| formula | space group | functional | formation energy [eV per atom] |
|---|---|---|---|
| Al5As2Sb3 | I-4m2, #119 | r2SCAN | -0.4 |
| CoGeSi | F-43m, #216 | r²SCAN+rVV10 | -0.2 |
| Cu6Zn2N | P4/mmm | PBEsol | 0.1 |
| MgLa2ZrO6 | R-3, #148 | HSE06 | -3.4 |
| Sr2NaO2Br | R-3m, #166 | r2SCAN | -2.4 |
| Na2SrPbI6 | R3 | WC | -1.5 |
| Ba2MgCdAu4Zn4 | C2/m, #12 | r2SCAN | -0.5 |
| NbWO4 | Cmmm, #65 | OFR2 | -2.3 |